| crystal | case | theory | remark | H–O separation at the saddle point for the bond that forms [angstrom] | Mo–H separation at the saddle point for the bond that forms [angstrom] | transition-state distance of the cleaved H-H bond [angstrom] | lower bound on the magnitude of the imaginary vibrational frequency at the transition state [1/cm] |
|---|---|---|---|---|---|---|---|
| methylated amorphous SiO2 (a model of SiOCH), with 2.8 Si-CH3 and 1.4 OH per nm², carrying the product of O-H* + MoCp2H2 → O-MoH2(C5H5)* + CpH | reaction MoH2(C5H5)* + H2 → MoH3(C5H5)* + H* (with that H on an atom that held the fragment), 1.45 nm² supercell | r2SCAN+rVV10 | one patch of a glass that a learned potential made; the slab may have a lower form | 1.05 | 1.84 | 1.29 | 658 |